{"compound": "α-quartz SiO2(0001) with 9.7 geminal SiOH/nm²", "system": "band of the symmetric Si-C stretch of CH3 bonded to Si (mixed with the symmetric Si-O stretch of O bonded to two Si; one mode per cell) at the reacting site after the step O-H* + SiMe3(NMe2) → O-SiMe3* + HNMe2, 1.4 nm² surface cell", "method": "r2SCAN+rVV10", "remark": "the product may have lower forms; less sure, as it couples to atoms that were held", "contribution of the assigned motion to the band [%]": 72}